{"compound": "near-interfacial V_O in an amorphous La₂O₃/SiO₂ bilayer, both layers amorphous", "system": "at a depth of 6.0 Å in amorphous SiO₂ from interface 1, 2-fold coordinated by Si", "method": "DFT-r2SCAN", "remark": "one site in one model; one charge is only metastable; the same calculation in HSE06 missed its lab check", "Fermi level above the amorphous La₂O₃ VBM at which charge states +2 and +1 have equal formation energy [eV]": -0.11, "Fermi level above the amorphous La₂O₃ VBM at which charge states +2 and 0 have equal formation energy [eV]": -0.38, "Fermi level above the amorphous La₂O₃ VBM at which charge states +1 and 0 have equal formation energy [eV]": -0.64, "Fermi level above the amorphous La₂O₃ VBM at which charge states 0 and -1 have equal formation energy [eV]": 5.34, "Fermi level above the amorphous La₂O₃ VBM at which charge states 0 and -2 have equal formation energy [eV]": 4.48}
{"compound": "near-interfacial V_O in an amorphous La₂O₃/HfO₂ bilayer, both layers amorphous", "system": "site with 1 Hf and 3 La neighbors in amorphous La₂O₃, 1.2 Å away from interface 1", "method": "HISS", "remark": "one site in one model; the same calculation in HSE06 missed its lab check", "Fermi level above the amorphous La₂O₃ VBM at which charge states +1 and 0 have equal formation energy [eV]": 4.12}